Calculated properties

r2SCAN with HSE06 band edges run on monoclinic BiBa2SbO6 [No. 12], vacancy on the Ba sublattice finished: trap level Et − Ev (0/2-) = 0.15 eV, trap depth Ec − Et (0/2-) = 2.66 eV